Within HSE06 ΔSCF on r2SCAN geometries, amorphous InGaZnO4 (cooled at 270 K/ps) (defect-free, quenched sample 2) (remark: such values missed their lab check; a learned potential made the glass) is found to have a change in the site-averaged binding-energy spacing ΔE_B(O 1s − In 3d) on going from crystalline In2O3 to the sample of 0.14 eV, a change in the average O 1s − Ga 2p binding energy difference relative to crystalline β-Ga2O3 of -0.43 eV and a change in the site-averaged binding-energy spacing ΔE_B(O 1s − Zn 2p) on going from crystalline ZnO to the sample of -0.35 eV.